First-principles data

| Compound | Case | Functional | Remark | Quadrupole coupling C_Q of ¹⁷O [MHz] |
|---|---|---|---|---|
| amorphous InGaZnO<sub>4</sub> generated with a cooling rate of 3 K/ps | O atom (bonded to 2 In and 2 Zn at 1.91 to 2.56 Å), defect-free, quenched sample 2 | LAK on r2SCAN geometries | such values missed their lab check; a learned potential made the glass; the sign means little, as η is near 1 | 3.23 |